Computed values

- V_O + N near the interface of a-Al₂O₃ on a-SiO₂, 0.6 Å into the amorphous Al2O3 from interface 1: TASK (remark: one site in one model; shallow levels aren't counted; includes a wider rearrangement of the stack) stable charge with the Fermi level at the VBM of amorphous Al2O3 2 e, stable charge with the Fermi level at the CBM of amorphous Al2O3 -1 e